| Formula | Symmetry | System | Functional | Result |
|---|---|---|---|---|
| α-quartz SiO2 | P3221, No. 154 | substitutional C on the O site paired with interstitial Li, q = -1, point group C1 | HSE06 at r2SCAN's lattice | average distance between the defect C atom and 3 neighboring Si atoms 1.760 Å |
| Si | - | substitutional Bi impurity paired with a substitutional C impurity, q = -1, point group Cs, approximately C_3v | HSE06 at r2SCAN's lattice | average C–Si bond length (3 bonds of the defect C, 64-site supercell, single k-point) 1.892 Å |